Computed values

Within EAM (force field), Fe2CoPt2Ni3 (Pmmm) (uniaxially strained by -0.75% along [100]) is found to have a volume of 12 Å³ per atom. Within LC-ωPBE, Al6SbAs5 (R3) is found to have a volume of 23 Å³ per atom. Within DFT-PBEsol, Ir5Ni (Amm2) (at 2 gigapascals) is found to have a volume of 14 Å³ per atom. TaPt2S3Se3 (Cm) was studied in rev-vdW-DF2, where its volume equals 20 Å³ per atom. Within DFT-r2SCAN, Ti3C2As (P63/mmc) (-1% (10-10) biaxial strain) is found to have a volume of 12 Å³ per atom. Within rVV10, GeClF3 (Cmc21) (at 3 gigapascals) is found to have a volume of 16 Å³ per atom. CaGe2P2 (R-3m) was studied in DFT-r2SCAN, where its volume equals 21 Å³ per atom. Within DFT-PBEsol, Mo3Cr2 (P4/mmm) is found to have a volume of 14 Å³ per atom.